At the M06-2X level, ordered Sr₂Sn₀.₅Ge₀.₅O₄ in Cmmm shows a calculated E_gap of 8.00 eV.